First-principles data

Compound  Space group  Theory  Remark  ΔE_f [eV atom⁻¹]  lab value
Mg2 N4 Si1 Sn1  I-4, no. 82  PBE+D3(BJ)  doubtful: it includes the strain energy of another functional's geometry  -0.85  -
As1 Mn3 P2 Ru3  P-62m, no. 189  PBE  -  -0.36  -
Nb1 Re1 S2 Se2  P3m1, no. 156  LDA  -  -0.71  -
C1 Ge1 Si1 Ta1  R3m, no. 160  PW91  -  0.29  -
Cr1 Gd1 Ge3  P6_3/mmc, no. 194  PBE+U  -  -0.35  -
Fe9 Ni1 Sn2  Cmmm, no. 65  MACE-MPA-0 (machine-learned potential)  -  0.11  -
HfZr2TiN4  C2/m  PBEsol  -  -1.94  -
Cd1 Cu1 Ga1  Pmmm, no. 47  PBEsol  -  0.01  -
Co2 Ru1 Si8 Ti1  P4/mmm, no. 123  LDA  -  -0.43  -
O3 S3 Sr2 Zr2  Pmmm, no. 47  PBE  -  -2.34  -
ordered In0.25Al0.75N  P3m1, no. 156  SevenNet-l3i5 (machine-learned potential)  -  -0.98  -
Bi2 Mg4 Se1  P4/mmm, no. 123  PET-OMat-S (machine-learned potential)  -  -0.20  -
CdI2-type titanium ditelluride  -  LDA  doubtful: it includes the strain energy of another functional's geometry  -0.73  formation enthalpy = -50.9 kcal/mol
Al1 Bi1 Pd2 V4  Cm, no. 8  revPBE  -  -0.01  -
Co4 Nd8 O17  C2, no. 5  PBE+U  -  -2.96  -
Co2 Pt3 Si10  I4/mmm, no. 139  MACE-MPA-0 (machine-learned potential)  -  -0.42  -